DFT results

compound; symmetry; system; method; remark; result
Ni6PdPt2Fe3; Pmm2; -; r2SCAN; -; "electronic density of states near the Fermi level (within about 0.4 eV) 0.661 states/eV per atom; DOS spin polarization near EF -57.42 %; max. atomic spin moment ms 3.333 μ_B"
Sc3TeS2; P-3m1; -; optPBE-vdW; -; electronic density of states near the Fermi level (within about 0.4 eV) 0.616 states/eV per atom
Ru3TiBa4O12; R-3m; pressure: 7.5 GPa; r2SCAN+SOC; doubtful: the average over energy may be far from the value at the Fermi level itself, and can even change the other way; electronic density of states near the Fermi level (within about 0.4 eV) 0.301 states/eV per atom
Al5NiCu2Co2; P-1; -; PBEsol; -; electronic density of states near the Fermi level (within about 0.4 eV) 0.450 states/eV per atom
Ga3Co4V; Cmcm; pressure: 5 GPa; r2SCAN; -; "electronic density of states near the Fermi level (within about 0.4 eV) 0.467 states/eV per atom; DOS spin polarization near EF 50.23 %; max. atomic spin moment ms 0.736 μ_B"
ordered TiTa0.5Nb0.5Co6; P4/mmm; -; HSE12; -; electronic density of states near the Fermi level (within about 0.4 eV) 0.189 states/eV per atom
MgCd2Sn2Se5; R3m; R3m order with 30% unlike pairs; PBEsol; -; "electronic density of states near the Fermi level (within about 0.4 eV) 0.083 states/eV per atom; ΔE relative to the R3m ordered structure (20% unlike pairs) 0.436 meV per atom"
Pd12WMg3; P4/mmm; -; r2SCAN; -; electronic density of states near the Fermi level (within about 0.4 eV) 0.680 states/eV per atom
ordered Ge0.375Si0.625C; P3m1; -; r2SCAN+rVV10; -; electronic density of states near the Fermi level (within about 0.4 eV) 0.197 states/eV per atom
NiLiRb2F6; Fm-3m; treated as non-magnetic; PBEsol; doubtful; electronic density of states near the Fermi level (within about 0.4 eV) 0.512 states/eV per atom
CdRhF6; P-31c; -; GAM; -; "electronic density of states near the Fermi level (within about 0.4 eV) 0.557 states/eV per atom; DOS spin polarization near EF -75.95 %; max. atomic spin moment ms 0.679 μ_B"
In3AsSb2; P-3m1; P3m1 ordering, 17% unlike pairs; MS-PBEl; doubtful: a label or description may not fit the structure that was computed; electronic density of states near the Fermi level (within about 0.4 eV) 0.521 states/eV per atom
Cu12Si5; R32; -; WC; -; electronic density of states near the Fermi level (within about 0.4 eV) 0.291 states/eV per atom
Fe4Sb5O13; P-1; on the lattice of Fe4As5O13; vdW-DF2; -; "electronic density of states near the Fermi level (within about 0.4 eV) 0.303 states/eV per atom; DOS spin polarization near EF -61.35 %; max. atomic spin moment ms 3.921 μ_B"
La2SbSe; Fd-3m; -; r2SCAN; -; "electronic density of states near the Fermi level (within about 0.4 eV) 0.443 states/eV per atom; relative energy vs. R-3m ordering -0.600 meV per atom"
PuIn3; Pm-3m; -; r2SCAN; -; electronic density of states near the Fermi level (within about 0.4 eV) 1.602 states/eV per atom
Au9CuAg2; Cmmm; at 4 GPa; HISS; -; electronic density of states near the Fermi level (within about 0.4 eV) 0.211 states/eV per atom
Co6Nb6Ta; R-3m; +1.5% (10-10) biaxial strain, out-of-plane dimension fixed; r2SCAN; -; "electronic density of states near the Fermi level (within about 0.4 eV) 1.052 states/eV per atom; total energy per atom referenced to zero strain 9.728 meV per atom; average of the two in-plane principal stresses (tension taken as positive) 7.490 GPa"
Cu7S5SeTe; R3m; at 12 GPa; WC; -; electronic density of states near the Fermi level (within about 0.4 eV) 0.617 states/eV per atom
Pd9Mn2Zr; P4/mmm; -; r2SCAN; -; "electronic density of states near the Fermi level (within about 0.4 eV) 0.628 states/eV per atom; DOS spin polarization near EF -9.32 %; max. atomic spin moment ms 4.204 μ_B"
ordered Ge0.25Sn0.75S1.75Te0.25; P3m1; -; optB88-vdW; -; electronic density of states near the Fermi level (within about 0.4 eV) 0.182 states/eV per atom
Nb6C5N; P-31m; -; MS2; -; electronic density of states near the Fermi level (within about 0.4 eV) 0.418 states/eV per atom
Mo2TiWTe8; Imm2; +2.4% [010] uniaxial strain; rev-vdW-DF2; -; "electronic density of states near the Fermi level (within about 0.4 eV) 0.504 states/eV per atom; total energy per atom referenced to zero strain 1.350 meV per atom; stress along the uniaxial loading direction (positive for tension) 0.759 GPa"
ordered Hf0.5Ti0.5NbSi4; P2; -; rSCAN; -; electronic density of states near the Fermi level (within about 0.4 eV) 0.260 states/eV per atom
MoTaCN; P3m1; (0001)-plane biaxial strain: -1%; PBEsol; -; "electronic density of states near the Fermi level (within about 0.4 eV) 0.366 states/eV per atom; total energy per atom referenced to zero strain 5.022 meV per atom; average of the two in-plane principal stresses (tension taken as positive) -7.623 GPa"
ordered WPtS3Te0.5Se0.5; Cm; -; GFN1-xTB (tight binding); -; electronic density of states near the Fermi level (within about 0.4 eV) 0.278 states/eV per atom
Ni2CoMn; Pmmm; (001)-plane biaxial strain: -0.75%; r2SCAN+rVV10; -; "electronic density of states near the Fermi level (within about 0.4 eV) 0.878 states/eV per atom; max. atomic spin moment ms 3.463 μ_B"
Cu2Ni3Co3Nb4; Pm; (001)-plane biaxial strain: -0.8%; r2SCAN; -; "electronic density of states near the Fermi level (within about 0.4 eV) 1.156 states/eV per atom; total energy per atom referenced to zero strain 2.061 meV per atom; average of the two in-plane principal stresses (tension taken as positive) -3.368 GPa"
Y4CoRh5Sn4; Pm; -; HSE06; doubtful: the average over energy may be far from the value at the Fermi level itself, and can even change the other way; electronic density of states near the Fermi level (within about 0.4 eV) 0.416 states/eV per atom
TaTiO4; P2/c; -; optPBE-vdW; -; "electronic density of states near the Fermi level (within about 0.4 eV) 0.403 states/eV per atom; DOS spin polarization near EF 72.16 %; max. atomic spin moment ms 0.782 μ_B"
W4ReMo3Sn4; Amm2; +0.75% biaxial strain in the (100) plane; HSE06; -; "electronic density of states near the Fermi level (within about 0.4 eV) 0.317 states/eV per atom; total energy per atom referenced to zero strain 2.333 meV per atom; average of the two in-plane principal stresses (tension taken as positive) 2.638 GPa"
TiIrSi; Pnma; -; TPSS; -; electronic density of states near the Fermi level (within about 0.4 eV) 0.641 states/eV per atom